Crystal	Symmetry	Method	Result
YMnFeSi2	F222	PBEsol+DMFT	largest paramagnetic-state d-shell local moment at long times 1.933 μB; maximum instantaneous local moment of a d shell 2.568 μB
Cr2Ta2C3	C2/m	HSE03	volume 11 A^3/atom